First-principles data

According to r2SCAN+rVV10, C₁₅H₁₃ClN₄O₄ [P1̄] has a C 2p electron count per atom (filled states) of 2.7, a mean energy of the filled carbon 2p states measured from the valence band edge of -4.82 eV, a H 1s electron count per atom (filled states) of 0.7, a mean energy of the filled hydrogen 1s states measured from the valence band edge of -5.63 eV, an O 2p electron count per atom (filled states) of 4.7 and a mean energy of the filled oxygen 2p states measured from the valence band edge of -3.30 eV.

According to DFT (r2SCAN), Rh₉YLa₂ [R3̄m] has a Rh 4d electron count per atom (filled states) of 8.2 and a centre of gravity of the occupied Rh 4d states with respect to the Fermi energy of -2.48 eV.

At the DFT (r2SCAN) level, Zn₆LaBa₂ [P6/mmm] shows a Ba 5p electron count per atom (filled states) of 6.0, a centre of gravity of the occupied Ba 5p states with respect to the Fermi energy of -13.74 eV, a La 5d electron count per atom (filled states) of 2.7, a centre of gravity of the occupied La 5d states with respect to the Fermi energy of -1.74 eV, a La 4f electron count per atom (filled states) of 0.2 and a centre of gravity of the occupied La 4f states with respect to the Fermi energy of -1.06 eV.

At the r2SCAN+rVV10 level, C₁₂H₁₅NO₅ [P2₁] shows a C 2p electron count per atom (filled states) of 2.6, a mean energy of the filled carbon 2p states measured from the valence band edge of -5.47 eV, a H 1s electron count per atom (filled states) of 0.7, a mean energy of the filled hydrogen 1s states measured from the valence band edge of -5.86 eV, an O 2p electron count per atom (filled states) of 4.6 and a mean energy of the filled oxygen 2p states measured from the valence band edge of -3.96 eV.

According to DFT (r2SCAN), Pd₂AgS₃ [P3̄m1] has an Ag 4d electron count per atom (filled states) of 9.9, a mean energy of the filled silver 4d states measured from the valence band edge of -3.26 eV, a Pd 4d electron count per atom (filled states) of 8.8, a mean energy of the filled palladium 4d states measured from the valence band edge of -3.03 eV, a S 3p electron count per atom (filled states) of 4.5 and a mean energy of the filled sulfur 3p states measured from the valence band edge of -3.07 eV.

At the DFT (r2SCAN) level, Ga₂Au₃Ca [C2/m] shows an Au 5d electron count per atom (filled states) of 9.6, a centre of gravity of the occupied Au 5d states with respect to the Fermi energy of -4.96 eV, a Ga 4s electron count per atom (filled states) of 1.4, a centre of gravity of the occupied Ga 4s states with respect to the Fermi energy of -6.58 eV, a Ga 4p electron count per atom (filled states) of 2.6 and a centre of gravity of the occupied Ga 4p states with respect to the Fermi energy of -3.32 eV.

At the DFT (r2SCAN) level, Ca2NiRh2 [Immm] shows a Ni 3d electron count per atom (filled states) of 8.9, a centre of gravity of the occupied Ni 3d states with respect to the Fermi energy of -1.32 eV, a Rh 4d electron count per atom (filled states) of 8.7 and a centre of gravity of the occupied Rh 4d states with respect to the Fermi energy of -2.30 eV.

According to DFT (r2SCAN), GaIrSc [Pnma] has a Sc 3d electron count per atom (filled states) of 1.8, a centre of gravity of the occupied Sc 3d states with respect to the Fermi energy of -2.34 eV, an Ir 5d electron count per atom (filled states) of 8.1, a centre of gravity of the occupied Ir 5d states with respect to the Fermi energy of -2.73 eV, a Ga 4s electron count per atom (filled states) of 1.2 and a centre of gravity of the occupied Ga 4s states with respect to the Fermi energy of -7.12 eV.

According to DFT (r2SCAN), CaMgNi2Ge2 [P-3m1] has a Ni 3d electron count per atom (filled states) of 9.0, a centre of gravity of the occupied Ni 3d states with respect to the Fermi energy of -2.01 eV, a Ge 4s electron count per atom (filled states) of 1.6, a centre of gravity of the occupied Ge 4s states with respect to the Fermi energy of -8.98 eV, a Ge 4p electron count per atom (filled states) of 3.6 and a centre of gravity of the occupied Ge 4p states with respect to the Fermi energy of -3.14 eV.

According to r2SCAN+rVV10, C₁₆H₁₂Ca₃N₂O₁₆ [P1̄] has a H 1s electron count per atom (filled states) of 0.5 and a mean energy of the filled hydrogen 1s states measured from the valence band edge of -5.86 eV.

According to DFT (r2SCAN), KSb2O4(PO4) [C2/c] has a K 3p electron count per atom (filled states) of 6.0, a mean energy of the filled potassium 3p states measured from the valence band edge of -10.87 eV, a Sb 5s electron count per atom (filled states) of 0.7, a mean energy of the filled antimony 5s states measured from the valence band edge of -8.22 eV, a Sb 5p electron count per atom (filled states) of 1.1 and a mean energy of the filled antimony 5p states measured from the valence band edge of -4.90 eV.

According to DFT (r2SCAN), Al₂Fe₂YC [P4/mmm] has a C 2p electron count per atom (filled states) of 3.3 and a centre of gravity of the occupied C 2p states with respect to the Fermi energy of -4.53 eV.

According to DFT (r2SCAN), TiV5Ru6 [Immm] has a Ti 3d electron count per atom (filled states) of 2.8, a centre of gravity of the occupied Ti 3d states with respect to the Fermi energy of -3.16 eV, a V 3d electron count per atom (filled states) of 3.8, a centre of gravity of the occupied V 3d states with respect to the Fermi energy of -2.69 eV, a Ru 4d electron count per atom (filled states) of 7.3 and a centre of gravity of the occupied Ru 4d states with respect to the Fermi energy of -3.53 eV.

According to DFT (r2SCAN), Ni₃CoCr₂ [P2/c] has a Cr 3d electron count per atom (filled states) of 5.1, a centre of gravity of the occupied Cr 3d states with respect to the Fermi energy of -2.36 eV, a Co 3d electron count per atom (filled states) of 7.7, a centre of gravity of the occupied Co 3d states with respect to the Fermi energy of -2.90 eV, a Ni 3d electron count per atom (filled states) of 8.8 and a centre of gravity of the occupied Ni 3d states with respect to the Fermi energy of -2.19 eV.

According to DFT (r2SCAN), GaNbHfC [P3̄m1] has a Hf 5d electron count per atom (filled states) of 2.9, a centre of gravity of the occupied Hf 5d states with respect to the Fermi energy of -2.87 eV, a Nb 4d electron count per atom (filled states) of 4.1, a centre of gravity of the occupied Nb 4d states with respect to the Fermi energy of -3.08 eV, a Ga 4s electron count per atom (filled states) of 1.2 and a centre of gravity of the occupied Ga 4s states with respect to the Fermi energy of -6.14 eV.

At the DFT (r2SCAN) level, Ag3RuF7 [Cm] shows an Ag 4d electron count per atom (filled states) of 9.9, a mean energy of the filled silver 4d states measured from the valence band edge of -1.64 eV, a Ru 4d electron count per atom (filled states) of 5.7, a mean energy of the filled ruthenium 4d states measured from the valence band edge of -2.92 eV, a F 2p electron count per atom (filled states) of 5.6 and a mean energy of the filled fluorine 2p states measured from the valence band edge of -4.91 eV.

According to DFT (r2SCAN), MoCaN₂ [P6₃/mmc] has a Mo 4d electron count per atom (filled states) of 4.3, a mean energy of the filled molybdenum 4d states measured from the valence band edge of -4.41 eV, a N 2p electron count per atom (filled states) of 4.3 and a mean energy of the filled nitrogen 2p states measured from the valence band edge of -4.84 eV.

According to DFT (r2SCAN), IrNiYGe₂ [I4̄m2] has a Ge 4s electron count per atom (filled states) of 1.3, a centre of gravity of the occupied Ge 4s states with respect to the Fermi energy of -9.89 eV, a Ge 4p electron count per atom (filled states) of 3.0 and a centre of gravity of the occupied Ge 4p states with respect to the Fermi energy of -4.16 eV.

At the r2SCAN+rVV10 level, C6H15Cl3N3Sc [P21/m] shows a C 2p electron count per atom (filled states) of 3.0, a mean energy of the filled carbon 2p states measured from the valence band edge of -4.77 eV, a Cl 3p electron count per atom (filled states) of 5.6 and a mean energy of the filled chlorine 3p states measured from the valence band edge of -1.16 eV.

According to DFT (r2SCAN), Au₄Sr₅Ba [C2/m] has a Ba 5p electron count per atom (filled states) of 6.0, a centre of gravity of the occupied Ba 5p states with respect to the Fermi energy of -14.24 eV, an Au 5d electron count per atom (filled states) of 9.9 and a centre of gravity of the occupied Au 5d states with respect to the Fermi energy of -4.62 eV.

At the DFT (r2SCAN) level, La4FeRu3As4O4 [P-4m2] shows a Ru 4d electron count per atom (filled states) of 7.5, a centre of gravity of the occupied Ru 4d states with respect to the Fermi energy of -2.41 eV, an As 4s electron count per atom (filled states) of 1.6, a centre of gravity of the occupied As 4s states with respect to the Fermi energy of -11.65 eV, an As 4p electron count per atom (filled states) of 3.6 and a centre of gravity of the occupied As 4p states with respect to the Fermi energy of -3.84 eV.

According to r2SCAN+rVV10, C₁₄H₁₄Mn₂N₂O₁₆P₂ [P1̄] has a C 2p electron count per atom (filled states) of 2.2, a mean energy of the filled carbon 2p states measured from the valence band edge of -6.55 eV, a P 3p electron count per atom (filled states) of 1.1, a mean energy of the filled phosphorus 3p states measured from the valence band edge of -7.58 eV, an O 2p electron count per atom (filled states) of 4.8 and a mean energy of the filled oxygen 2p states measured from the valence band edge of -5.09 eV.

At the DFT (r2SCAN) level, FeNd₂BaS₅ [I4/mcm] shows a Ba 5p electron count per atom (filled states) of 6.0, a mean energy of the filled barium 5p states measured from the valence band edge of -13.48 eV, a Nd 5d electron count per atom (filled states) of 1.9, a Fe 3d electron count per atom (filled states) of 6.4, a mean energy of the filled iron 3d states measured from the valence band edge of -3.68 eV and a S 3p electron count per atom (filled states) of 4.9.

At the DFT (r2SCAN) level, Au₃Sc₄Y₂C₃ [C2/c] shows an Y 4d electron count per atom (filled states) of 2.0, a Sc 3d electron count per atom (filled states) of 1.8, an Au 5d electron count per atom (filled states) of 9.7, a centre of gravity of the occupied Au 5d states with respect to the Fermi energy of -5.06 eV, a C 2p electron count per atom (filled states) of 3.5 and a centre of gravity of the occupied C 2p states with respect to the Fermi energy of -2.22 eV.

According to DFT (r2SCAN), Cu₁₅Ge₄ [I4̄3d] has a Cu 3d electron count per atom (filled states) of 9.8, a centre of gravity of the occupied Cu 3d states with respect to the Fermi energy of -3.35 eV, a Ge 4s electron count per atom (filled states) of 1.5, a centre of gravity of the occupied Ge 4s states with respect to the Fermi energy of -9.62 eV, a Ge 4p electron count per atom (filled states) of 3.6 and a centre of gravity of the occupied Ge 4p states with respect to the Fermi energy of -4.38 eV.

At the DFT (r2SCAN) level, high-pressure Ama2 LiBH₄ shows a B 2p electron count per atom (filled states) of 2.9, a mean energy of the filled boron 2p states measured from the valence band edge of -1.12 eV, a H 1s electron count per atom (filled states) of 1.0 and a mean energy of the filled hydrogen 1s states measured from the valence band edge of -2.41 eV.

At the r2SCAN+rVV10 level, Pb4SnSe5 [R-3m] shows a Pb 6s electron count per atom (filled states) of 1.9, a mean energy of the filled lead 6s states measured from the valence band edge of -7.84 eV, a Pb 6p electron count per atom (filled states) of 1.6, a Sn 5s electron count per atom (filled states) of 1.9, a mean energy of the filled tin 5s states measured from the valence band edge of -5.91 eV and a Sn 5p electron count per atom (filled states) of 1.7.

According to DFT (r2SCAN), In₃Mg₂Sr [Cmcm] has an In 5s electron count per atom (filled states) of 1.4, a centre of gravity of the occupied In 5s states with respect to the Fermi energy of -5.49 eV, an In 5p electron count per atom (filled states) of 2.8 and a centre of gravity of the occupied In 5p states with respect to the Fermi energy of -2.35 eV.

At the r2SCAN+rVV10 level, C18H10Cl2N4O4 [P-1] shows a N 2p electron count per atom (filled states) of 3.6, a mean energy of the filled nitrogen 2p states measured from the valence band edge of -3.67 eV, a Cl 3p electron count per atom (filled states) of 5.1 and a mean energy of the filled chlorine 3p states measured from the valence band edge of -3.26 eV.

At the DFT (r2SCAN) level, InPt₂Ce₂ [P4/mbm] shows an In 5s electron count per atom (filled states) of 1.2, a centre of gravity of the occupied In 5s states with respect to the Fermi energy of -5.47 eV, an In 5p electron count per atom (filled states) of 2.0 and a centre of gravity of the occupied In 5p states with respect to the Fermi energy of -2.18 eV.

At the r2SCAN+rVV10 level, Bi2AlS4I [C2/m] shows a Bi 6s electron count per atom (filled states) of 1.9, a mean energy of the filled bismuth 6s states measured from the valence band edge of -10.13 eV, a Bi 6p electron count per atom (filled states) of 2.2, an Al 3p electron count per atom (filled states) of 1.7, a S 3p electron count per atom (filled states) of 4.6 and a mean energy of the filled sulfur 3p states measured from the valence band edge of -2.64 eV.

According to DFT (r2SCAN), Cu4Mo5O17 [P-1] has a Cu 3d electron count per atom (filled states) of 9.6, a mean energy of the filled copper 3d states measured from the valence band edge of -0.99 eV, a Mo 4d electron count per atom (filled states) of 3.5, a mean energy of the filled molybdenum 4d states measured from the valence band edge of -5.99 eV, an O 2p electron count per atom (filled states) of 4.8 and a mean energy of the filled oxygen 2p states measured from the valence band edge of -4.90 eV.